Simulation summary

GeCu2O4 (space group No. 121)
functional: MACE-MPA-0 (machine-learned potential)
remark: without LO-TO splitting
highest Γ-point phonon frequency: 623 cm⁻¹

AgGaSbCl(11-20) slab (space group No. 160), 8.7 Å thick
functional: DFT-PBE
surface energy per unit area: 0.20 J m-2

CoPd2Ni (space group Pmm2)
functional: DFT-PBEsol
magnetic moment per atom: 0.80 μB/atom

W2S3Se (space group Cm), sheet, 1 layer
functional: DFT (LDA)
remark: doubtful
electron affinity: 3.81 eV

BiIn2SbTe6 (space group No. 8)
functional: PET-OMat-S+D3(BJ) (machine-learned potential)
incompressibility: 38 GPa

In4P3As (space group No. 38)
functional: revPBE+D3(BJ)
computed energy band gap: 0.23 eV

CsRbSnBr6 (space group No. 216), Vac_Sn (q = 0), cell size N_atoms = 36
functional: DFT-PBEsol
average nearest-neighbor outward relaxation at the defect site: -0.133 angstrom
largest displacement magnitude among host-lattice atoms: 0.759 angstrom

WMoS4 (space group No. 8), 2D sheet, 1 monolayer
functional: PBE+D3(BJ)
electron affinity: 3.96 eV

NaCrSe2 (space group No. 166)
functional: PW91
largest single-site spin moment (m_max): 2.863 μ_B
expt.: ordered moment = 2.3 μB (for Cr, neutron diffraction)

NiCuAl (space group No. 44)
functional: DFT-PBEsol
electronic DOS in a window of about ±0.2 eV centered on the Fermi energy: 0.486 states/eV per atom
mean Fermi velocity ⟨vF⟩: 6.077 10⁵ m/s

BeGeAs2 (space group No. 160), Ga_Be, 1 out of 7
functional: r²SCAN+D3(BJ)
remark: doubtful: it includes the strain energy of another functional's geometry
substitutional energy: 0.12 eV

RbAsF6 (space group R-3), (11-20) surface, 11.4 Å film
functional: DFT-PBEsol
computed Eg^dir: 5.186 eV

silicon(IV) oxide (space group No. 33)
functional: DFT-PBEsol
lattice parameter a: 5.090 angstrom
lattice constant b: 7.036 angstrom
cell length c: 5.038 angstrom
density: 2.212 g/cm^3
mean nearest-neighbor separation: 1.620 angstrom
shortest interatomic distance: 1.620 angstrom
expt.: SiO2 (phase not stated): density = 2.65 g/cm³ (crystalline)

MgZn5O6 (space group No. 8)
functional: DFT-r2SCAN
lattice parameter a: 11.80 angstrom
lattice constant b: 3.245 angstrom
cell length c: 7.642 angstrom

GeSi3 (space group P3m1), Al substituting for Ge, under -1.5% of biaxial strain in the (0001) plane, 1 in 9
functional: DFT-PBE
substitutional energy: 0.60 eV

Ag2CuAl(010) slab (space group No. 8), 8.9 Å thick
functional: PET-OMat-S (machine-learned potential)
surface energy per unit area: 1.13 J m-2